Calculated properties

When sodium hexafluorostannate(IV) (P4_2/mnm, No. 136) is calculated with r²SCAN+rVV10, the frequency of the lowest-lying optic mode at the zone centre is 11 cm⁻¹ and the maximum zone-center phonon frequency with LO-TO splitting is 610 cm⁻¹.